Simulation summary

Calculations on Bi at the Σ13 (431)[-111] STGB in fcc Cu (area per solute atom of 0.98 nm²) with RPBE (remark: the same calculation in r2SCAN missed its lab check) yield a solute segregation energy to the lowest-energy site from a substitutional site in bulk Cu (negative if bound) of -1.27 eV. With PBEsol, we obtain for Sb segregant at the Ti-terminated Cu(111)/TiN(111) coincidence interface (0.66 nm² of interface per solute atom, surface cell ratio 4:3, relative rotation 30°, residual TiN strain -2.4% / -2.4%) (remark: not checked against measurements; an idealized interface, with no sites tried inside the TiN) a solute segregation energy to the lowest-energy site from a substitutional site in bulk Cu (negative if bound) of -0.55 eV. With RPBE, we obtain for W segregant at the N-terminated Cu(111)/WC-type TaN(0001) coincidence interface (0.66 nm² of interface per solute atom, surface cell ratio 4:3, relative rotation 30°, residual TaN strain -0.6% / -0.6%) (remark: not checked against measurements; an idealized interface, with no sites tried inside the TaN; the two sides sheared, so it depends on the coverage) a solute segregation energy to the lowest-energy site from a substitutional site in bulk Cu (negative if bound) of -2.39 eV. Calculations on Rh at the coincidence interface of Cu(111) with bcc Ta(110) (A = 0.78 nm² per solute, coincidence lattice of 14:10 surface meshes, azimuthal rotation 10.2°, Ta strained by 3.1% and -2.7%) with RPBE (remark: not checked against measurements; an idealized interface, with no sites tried inside the Ta) yield a solute segregation energy to the lowest-energy site from a substitutional site in bulk Cu (negative if bound) of -0.83 eV.